Simulation summary

## RhCl(PF3)2(a) → RhCl(PF3)(a) + PF3(a) on the rhodium (100) surface
r2SCAN+rVV10//rev-vdW-DF2 results
remark: the same calculation in rev-vdW-DF2 missed its lab check; it probably has a faster way to split
transition-state energy referenced to the vapor-phase reactant: -4.49 eV

## reaction Cu(hfac)(cod)* → Cu(cod)* + hfac* on Al-terminated θ-CuAl2(001) precovered with 3.8 C2H5 per nm², 1.83 nm² cell, cod: 1,5-cyclooctadiene, hfac: hexafluoroacetylacetonate
RPBE//rev-vdW-DF2 results
remark: the layer rearranges into a higher form than its reference, and a lower one may exist
transition-state energy referenced to the vapor-phase reactant: 1.28 eV

## the reaction Ru(CH2CHCHCH2)(PhEt)* → Ru(CH2CHCHCH)(PhEt)* + H* on Ru(10-15) precovered with 1.2 PhEt per nm², 1.69 nm² cell, PhEt: ethylbenzene
r2SCAN+rVV10//rev-vdW-DF2 results
remark: the same calculation in rev-vdW-DF2 missed its lab check on clean surfaces' barriers
transition-state energy referenced to the vapor-phase reactant: -5.06 eV

## surface reaction SiH3N(CH3)2* → N(CH3)2* + SiH3* over Si-terminated tetragonal WSi2(112) pre-covered by 4.8 adsorbed CH3 per square nanometre, slab area 1.24 × 10⁻¹⁴ cm² per cell
RPBE//rev-vdW-DF2 results
remark: the layer rearranges into a higher form than its reference, and a lower one may exist
transition-state energy referenced to the vapor-phase reactant: 2.57 eV

## bond scission in (CH3)2NNH2* to give N(CH3)2* and NH2* on Ir(111) with a pre-existing NH adlayer of density 7.8 nm⁻², slab area 1.03 × 10⁻¹⁴ cm² per cell
optB88-vdW//rev-vdW-DF2 results
remark: the same calculation in rev-vdW-DF2 missed its lab check on clean surfaces' barriers; the layer has a lower arrangement that the search missed; any barrier to entering the layer is left out
transition-state energy referenced to the vapor-phase reactant: -0.07 eV

## the reaction Al(CH3CH(CH2)CH3)2(EtCp)* → Al(CH3CH(CH2)CH3)2* + (EtCp)* on Al-terminated NiAl(100)
r2SCAN+rVV10//rev-vdW-DF2 results
remark: the same calculation in rev-vdW-DF2 missed its lab check; the path may not begin at the reactant's pose; further bonds break past the saddle
transition-state energy referenced to the vapor-phase reactant: -2.37 eV

## surface reaction NH3* → NH2* + H* over Mo(321) in the presence of 1.8 adsorbed acac groups per nm², 1.67 nm² cell, acac: acetylacetonate
RPBE//rev-vdW-DF2 results
remark: the layer has a lower arrangement that the search missed; any barrier to entering the layer is left out
transition-state energy referenced to the vapor-phase reactant: 0.16 eV

## decomposition of Mo(C6H6)2* to Mo(C6H6)* + C6H6* on t-MoSi2(112) with Si termination and a precoverage of 6.1 Cl/nm², slab area 1.65 × 10⁻¹⁴ cm² per cell
r2SCAN+rVV10//rev-vdW-DF2 results
remark: the same calculation in rev-vdW-DF2 missed its lab check on clean surfaces' barriers; the barrier may be too high, as the path starts above the reactants' lowest state; the surface itself rearranges; the layer rearranges into a higher form than its reference, and a lower one may exist; the search may have missed a lower arrangement of the layer; may include a further rebuilding of the surface; only an estimate, as no saddle converged
transition-state energy referenced to the vapor-phase reactant: 0.89 eV

## surface reaction SiH3N(CH3)2* → SiH2N(CH3)2* + H* over Si-terminated CoSi2(111) with a preadsorbed cyclopentadienyl density of 4.0 per nm², slab area 1.49 × 10⁻¹⁴ cm² per cell
optB88-vdW//rev-vdW-DF2 results
remark: the same calculation in rev-vdW-DF2 missed its lab check on clean surfaces' barriers; the layer has a lower arrangement that the search missed; the saddle has no imaginary mode on a rigid slab; the layer rearranges into a higher form than its reference, and a lower one may exist
transition-state energy referenced to the vapor-phase reactant: 0.61 eV

## the reaction Si3H8* → SiH3SiHSiH3* + H* on Si-terminated IrSi(011) (axes b < a < c) precovered with 4.4 PF3 per nm², 1.57 nm² cell
RPBE//rev-vdW-DF2 results
transition-state energy referenced to the vapor-phase reactant: 2.62 eV

## NbBr5(a) → NbBr4(a) + Br(a) on Si-terminated NbSi2(10-12) predosed to a coverage of 5.2 I atoms/nm², slab area 1.53 × 10⁻¹⁴ cm² per cell
RPBE//rev-vdW-DF2 results
remark: the saddle has no imaginary mode on a rigid slab; the surface itself rearranges; the layer rearranges into a higher form than its reference, and a lower one may exist
transition-state energy referenced to the vapor-phase reactant: 3.18 eV

## MoO2Br–Br bond-breaking step MoO2Br2* → MoO2Br* + Br* on Si-terminated Mo3Si(110) with 7.4 CH3 nm⁻² preadsorbed, slab area 1.35 × 10⁻¹⁴ cm² per cell
r2SCAN+rVV10//rev-vdW-DF2 results
remark: the same calculation in rev-vdW-DF2 missed its lab check on clean surfaces' barriers; the layer has a lower arrangement that the search missed; the surface itself rearranges; the layer rearranges into a higher form than its reference, and a lower one may exist
transition-state energy referenced to the vapor-phase reactant: 0.00 eV
ΔΔE_TS (covered − clean, each vs. gas phase): 3.05 eV

## the reaction TiCl4* → TiCl3* + Cl* on Al-terminated Al3Ti(110) precovered with 17.1 H per nm², 1.4 nm² cell
rev-vdW-DF2 results
remark: this method missed its lab check on clean surfaces' barriers; the search may have missed a lower arrangement of the layer
transition-state energy referenced to the vapor-phase reactant: -1.14 eV

## AlCl3(a) → AlCl2(a) + Cl(a) on Al-terminated RuAl(100) predosed to a coverage of 13.0 F atoms/nm², slab area 1.07 × 10⁻¹⁴ cm² per cell
rev-vdW-DF2 results
remark: this method missed its lab check on clean surfaces' barriers; the barrier may be too high, as the path starts above the reactants' lowest state; the saddle has no imaginary mode on a rigid slab; the surface itself rearranges; the layer rearranges into a higher form than its reference, and a lower one may exist; any barrier to entering the layer is left out
transition-state energy referenced to the vapor-phase reactant: -1.11 eV

## the reaction PtF6* → PtF5* + F* on Si-terminated PtSi(011) (axes b < a < c) precovered with 5.1 F per nm², 1.58 nm² cell
r2SCAN+rVV10//rev-vdW-DF2 results
remark: the same calculation in rev-vdW-DF2 missed its lab check on clean surfaces' barriers; the barrier may be too high, as the path starts above the reactants' lowest state; the surface itself rearranges; the layer rearranges into a higher form than its reference, and a lower one may exist; a lower path, on which other bonds change too, may exist; any barrier to entering the layer is left out; further bonds break past the saddle
transition-state energy referenced to the vapor-phase reactant: -4.14 eV

## the reaction SiH3Cl* → SiH2Cl* + H* on Si-terminated C54-TiSi2(111) precovered with 15.4 F per nm², 1.36 nm² cell
RPBE//rev-vdW-DF2 results
remark: the layer has a lower arrangement that the search missed; the barrier may be too high, as the path starts above the reactants' lowest state; the surface itself rearranges; counts from the reactant's rearranged layer; the top may be too high, as its layer is in a higher form than the reactant's; may include a further rebuilding of the surface
transition-state energy referenced to the vapor-phase reactant: 3.22 eV

## the reaction Ni(CO)4* → Ni(CO)3* + CO* on Ni/Si-terminated NiSi(111) precovered with 2.6 N(CH3)2 per nm², 1.16 nm² cell
RPBE//rev-vdW-DF2 results
remark: the layer rearranges into a higher form than its reference, and a lower one may exist; any barrier to entering the layer is left out
transition-state energy referenced to the vapor-phase reactant: 2.10 eV